Crystal, Space group, Case, Method, Result
Sr2Pd3ZnAlGa3, Cm, -, HSE06, D(E) averaged from about 0.4 eV below to about 0.4 eV above E_F 0.437 states/eV per atom; alloy formation enthalpy from the P-4m2 parent compounds Sr2Pd3ZnGa4 and Sr2Pd3ZnAl4 -1.006 meV atom⁻¹
Co2Pt2PdNi, P4mm, "Ru_Co (next to 4 Co and 8 Pt), 12.5% Ru", LDA (VWN), D(E) averaged from about 0.4 eV below to about 0.4 eV above E_F 1.311 states/eV per atom; spin polarization around the Fermi energy -42.12 %; net spin magnetization integrated over the cell 19.1 μ_B; largest atomic spin magnetic moment 1.937 μ_B
CuMnSnSe4, Imma, "neutral Ne interstitial, 28-atom cell", PBEsol, D(E) averaged from about 0.4 eV below to about 0.4 eV above E_F 0.372 states/eV per atom; spin polarization around the Fermi energy -9.57 %; net spin magnetization integrated over the cell 11.28 μ_B; largest atomic spin magnetic moment 3.405 μ_B
platinum, I4/mmm, "Lu_Pt, 1 in 36", r2SCAN, D(E) averaged from about 0.4 eV below to about 0.4 eV above E_F 1.328 states/eV per atom